Simulation summary

Mn2FeNi in P4/mmm
functional: PBEsol
DOS within ~0.2 eV of EF: 0.985 states/eV per atom
average Fermi velocity: 2.354 10⁵ m/s
near-EF spin polarization: 28.58 %
modulus of rigidity (Hill average): 82.89 GPa
Young's modulus (Voigt–Reuss–Hill average): 217.2 GPa
elastic tensor component C11: 251.4 GPa

Sn4Pt in Ccce, (001) facet, 6.4 Å film
functional: rev-vdW-DF2
remark: doubtful
DOS within ~0.2 eV of EF: 0.496 states/eV per atom

MnP-type PtGe in Pnma, (001) facet, 6.0 Å film
functional: AM05
DOS within ~0.2 eV of EF: 0.439 states/eV per atom

fluorite-type CoSi2
functional: WC
DOS within ~0.2 eV of EF: 0.339 states/eV per atom
average Fermi velocity: 7.523 10⁵ m/s

MoWGeSi3 in P4mm
functional: PBE
DOS within ~0.2 eV of EF: 0.113 states/eV per atom

BiInAg in Imm2, (100) facet, 6.4 Å film
functional: PBEsol
DOS within ~0.2 eV of EF: 0.356 states/eV per atom

WP2 in Cmc21, (010) surface, 5.5 Å film
functional: LDA
DOS within ~0.2 eV of EF: 0.811 states/eV per atom

W2NbTaO8 in Cmmm, (010) facet, 10.4 Å film
functional: LDA
DOS within ~0.2 eV of EF: 0.476 states/eV per atom

MoCo2B4 in Immm, (001) surface, 18.5 Å film
functional: PBEsol
DOS within ~0.2 eV of EF: 0.348 states/eV per atom

MoWSi4 in Pmmn, (010) facet, 11.8 Å film
functional: PBE
DOS within ~0.2 eV of EF: 0.424 states/eV per atom

MoHfN2 in P-6m2, (11-20) facet, 5.9 Å film
functional: PBEsol
DOS within ~0.2 eV of EF: 0.615 states/eV per atom

Pt2Ge3 in Pnma, (001) facet, 9.3 Å film
functional: r2SCAN
DOS within ~0.2 eV of EF: 0.305 states/eV per atom